{"compound": "HfCoAl intermetallic", "space_group": "P31m, #157", "system": "Ga_Co center (9-fold site), 1 out of 9", "method": "r2SCAN", "length of lattice vector a [angstrom]": 6.828, "c-axis lattice parameter [angstrom]": 3.437, "average nearest-neighbor distance at the 9-coordinate dopant site [angstrom]": 2.742, "ΔV/V (per-atom volumes) [%]": 1.716}